AB-type thermal ALD process for Mo on Mo(111) (A = Mo((CH$_3$)$_3$CN)2(N(CH$_3$)$_2$)2, B = B$_2$H$_6$), doses: 10 Pa for 2 s then 100 Pa for 10 s, with 5 s purges by a mean-field microkinetic model on RPBE//rev-vdW-DF2 (worse than guessing on published processes) (remark: this model missed its lab check; the model has no sink for the precursor's carbon, so any that stays limits growth; saturation is unsure, as dense layers rebuild the surface; no growth of Mo, with solid MoB2 favoured; that may be false, as this functional puts deposition too far uphill) → net growth per cycle (GPC) of Mo at 100 °C 0.00 atoms/nm²